Simulation summary

PBEsol predicts that ordered Mg0.75Zn0.25Se (P-43m) has an isotropic aggregate V_P of 4.457 km s⁻¹, a transverse acoustic velocity v_T in polycrystalline form of 2.136 km s⁻¹ and a Debye temperature from elastic wave velocities of 243.9 K. HSE06@PBE gives the (010) surface of GeSi7 (Cmm2) (14.2 Å film, hydrogen-capped) a theoretical bandgap energy of 1.05 eV.